First-principles data

According to SevenNet-l3i5 (machine-learned potential), MoAl3 (I4/mmm) has a C11 of 174.4 GPa, a C12 of 176.7 GPa, a C13 of 92.93 GPa, a C33 of 197.7 GPa and a C44 of 56.42 GPa.
At the PET-OMAD-S (machine-learned potential) level, CdRuPSb (R3m) shows a C11 of 64.69 GPa, a C12 of 168.9 GPa, a C13 of 42.19 GPa, a C33 of 73.83 GPa and a C44 of -218.8 GPa.